Simulation summary

PBE+D3(BJ) run on Bi₂Sb₂STe₃Se₂ (Pm) finished: cell volume per atom = 30 Å³/atom
PBE run on LiMgPt₄ (P6̄), neutral magnesium-on-lithium antisite (Mg_Li), 36-atom cell finished: density of states within about 0.4 eV of the Fermi energy = 0.510 states/eV per atom
PBE+D3(BJ) run on PtSeTe (P3m1) finished: ΔEf = -0.4 eV/atom
GFN1-xTB (tight binding) run on GaB₅As₆ (Cm), neutral gallium-on-boron antisite (Ga_B) (site 4 of 5), 36-atom cell finished: theoretical max. energy gap near EF = 0.727 eV, theoretical E_LUMO − E_HOMO = 0.727 eV
PBEsol run on BiSbTe₃, silicon at the antimony position (Si_Sb) in a sheet, under +0.8% of biaxial strain in its plane, 25% Si (remark: doubtful: the moment doesn't fit the electron count, so bands are partly filled on this k-mesh) finished: cell spin magnetic moment = 0.778 μB, largest local spin magnetic moment μ_spin = 0.102 μB
PBE run on ordered Sn₀.₂Si₀.₈C (P3m1), gallium at the tin position (Ga_Sn), 1 in 7 (remark: doubtful: the moment doesn't fit the electron count, so bands are partly filled on this k-mesh) finished: cell spin magnetic moment = 0.556 μB, largest local spin magnetic moment μ_spin = 0.053 μB
PBEsol run on ullmannite-type PdSbSe, (001) slab, 9.5 Å film finished: nearest-neighbor distance averaged over all atoms = 2.561 Å, vertical distance between the film's topmost and bottommost nuclei = 7.815 Å, minimum distance between any two atoms = 2.519 Å
PBE run on ScCuS₂ (P3m1), (112̄0) slab, 9.4 Å film finished: specific surface energy = 0.6 J/m^2
PBEsol run on GeTiO3, sheet finished: CBM depth below vacuum = 4.0 eV
PBE run on fluorite cadmium difluoride (Fm3̄m), neutral cadmium vacancy (V_Cd), 24-atom cell finished: mean radial displacement of the defect's first coordination shell (positive outward) = 0.211 Å, maximum displacement of a host atom from its unrelaxed position = 0.211 Å
WC run on Cu2Sb (P4/nmm), (001) surface, 12.3 Å film (remark: doubtful: it includes the strain energy of another functional's geometry) finished: specific surface energy = 0.7 J/m^2
HSE06@PBE run on Cs₃HF₂ (Immm), (001) slab, 19.2 Å film finished: CBM depth below vacuum = 0.6 eV
r2SCAN+rVV10 run on 2H graphite (carbon), substitutional lithium dopant (Li_C) (site 1 of 2), 3.57% Li (remark: doubtful: the cell's symmetry or starting geometry may have kept it from a lower structure) finished: cell spin magnetic moment = 3 μB, largest local spin magnetic moment μ_spin = 0.481 μB
LDA run on 4H-Ag (P63/mmc), (0001) surface, 4.7 Å film finished: density of states within about 0.2 eV of the Fermi energy = 0.300 states/eV per atom
SevenNet-0 (machine-learned potential) run on Y₂Sc₃N₅ (Immm), oxygen at the nitrogen position (O_N) (next to 4 Sc and 2 Y), 1 in 15 finished: substitution energy E_sub = -3.0 eV
PET-OMat-S (machine-learned potential) run on FePtNi₆ (Fm3̄m) finished: incompressibility = 185 GPa
PET-OMat-S (machine-learned potential) run on SnGe₃SSe₃ (Pm), neutral germanium vacancy (V_Ge) (next to 1 S and 2 Se), 32-atom cell, from the pure elements (remark: doubtful: it includes the strain energy of another functional's geometry) finished: formation energy = 1.0 eV
PBE run on Sr₂CuO₃ (distrontium copper trioxide) (Immm), (010) slab, 3.9 Å film finished: vacuum work function = 3.4 eV
r²SCAN run on Ru₅Pt (Pmmn), (010) slab, 12.9 Å film finished: density of states within about 0.2 eV of the Fermi energy = 1.179 states/eV per atom
PBE+D3(BJ) run on WHfS₂Te₂ (P6̄m2), bismuth at the tellurium position (Bi_Te), 1 in 8 finished: substitution energy E_sub = 0.3 eV
PBE+rVV10L run on CoCu (R3̄m) finished: magnetic moment = 0.8 μB/atom
PBE run on SnO2 (P3121), (0001) surface, 12.8 Å film finished: VBM depth below vacuum = 7.4 eV [experiment: SnO2 (P42/mnm): ionisation energy = 7.9 eV (valence band maximum relative to vacuum)]
r2SCAN+rVV10 run on GeO (germanous oxide) (P4/nmm) finished: theoretical min. direct gap = 2.195 eV
PBE run on SnSi₄C₃Ge₂ (Cm) finished: density of states within about 0.4 eV of the Fermi energy = 0.190 states/eV per atom